Calculated properties

Crystal  Symmetry  Case  Method  Remark  γ_surf [J/m^2]
ScAlO3  C2/m  (100) surface, 18.5 Å film  DFT (LDA)  doubtful: it includes the strain energy of another functional's geometry  0.80